DFT results

We ran HISS on a near-interface oxygen interstitial in a-HfO2/ML-WS2 (0.1 Å into the monolayer WS2 from interface 1, bonded to 1 S at charge 0, bonded to 1 H + 1 Hf at charge -2) (remark: one site in one model; a metastable level in HSE06; its depth differs with its charge; the same calculation in HSE06 missed its lab check) and found that its E_t − E_V (0/-1, ML WS2) is 2.12 eV.